DFT results

Within GGA-PBEsol, antiperovskite Ti$_3$InN (+2% (001) biaxial strain, out-of-plane dimension fixed) is found to have an energy relative to the unstrained cell of 11.14 meV/atom and a mean in-plane stress, positive in tension of 6.142 GPa.
YTiWIr$_2$ in I-4m2 was studied in PET-OMat-S (machine-learned potential), where its elastic constant C44 equals 45.83 GPa, its Poisson's ratio (Hill average) equals 0.355, its longitudinal speed of sound in a polycrystal equals 4.449 km/s, its transverse speed of sound in a polycrystal equals 2.110 km/s and its elastic Debye temperature equals 262.3 K.
LuSc$_3$O$_6$ in R-3 was studied in PBEsol0+SOC, where its calculated smallest direct gap equals 6.605 eV.
Within vdW-DF2, MgGa$_2$Se$_3$Te in P1 is found to have a volume of 30.2 Å³ per atom.
Within WC, Ba$_2$FeH$_6$ in Fm-3m is found to have a lowest optical phonon at the zone centre (negative if imaginary) of 103.8 cm⁻¹.
MoPt2Au2 in P-3m1 was studied in SevenNet-l3i5 (machine-learned potential), where its bulk modulus equals 185 GPa.
SrGa$_2$P$_2$ in P6$_3$/mmc was studied in optPBE-vdW, where its lowest optical phonon at the zone centre (negative if imaginary) equals 50.63 cm⁻¹.
Cd$_4$SSe$_3$ in Cm was studied in r²SCAN (remark: without LO-TO splitting), where its top optical phonon equals 257 cm⁻¹.
Hf2GaSb3 in P-4m2 (on the lattice of Hf2SnSb3) was studied in r²SCAN, where its resistivity from phonons at 300 K (in the basal plane) equals 43.30 μΩ cm, its resistivity from phonons at 300 K (along c) equals 156.3 μΩ cm, its electron-phonon coupling constant λ equals 0.670 and its electrons' mean free path at 300 K equals 4.211 nm.
copper germanium sulfide in Cmc2$_1$ was studied in r²SCAN (remark: doubtful), where its hole mass (harmonic mean over directions) equals 0.366 m_e.
Within HSE06, Mg$_3$Pd$_2$Ag$_3$ in P-62m is found to have a density of states within about 0.2 eV of the Fermi level of 0.274 states/eV per atom.
Within r²SCAN, LaAg$_2$GeSi in I4mm is found to have a density of states within about 0.2 eV of the Fermi level of 0.245 states/eV per atom.